First-principles data

- BaPdAgSb<sub>2</sub> in P4/nmm, #129: GGA-PBEsol volume 25 Å³ per atom
- Ag<sub>2</sub>SiSSe<sub>2</sub> in Cmc2<sub>1</sub>, #36: HSE volume 24 Å³ per atom
- BaSrNi<sub>2</sub>Zn<sub>2</sub>Si<sub>4</sub> in C222, #21: DFT-LDA (remark: doubtful: it includes the strain energy of another functional's geometry) formation energy -0.4 eV per atom
- NaSrSb in F-43m, #216: PET-MAD-S 1.6 (machine-learned potential) Poisson's ratio (Hill average) 0.265, longitudinal speed of sound in a polycrystal 3.614 km/s, transverse speed of sound in a polycrystal 2.043 km/s, elastic Debye temperature 203.4 K